Simulation summary

Compound; Theory; Result
Pnma MgB4(101) on F-43m InAs(110), fit 2; r²SCAN+rVV10; "W_sep 1.52 J/m^2; shortest interfacial contact distance 2.07 Å; potential step due to the interface dipole -1.51 eV"
trirutile MgTa2O6(100) covered by orthorhombic Ag3Sn(001); r²SCAN+rVV10; "shortest interfacial contact distance 2.28 Å; potential step due to the interface dipole -0.436 eV"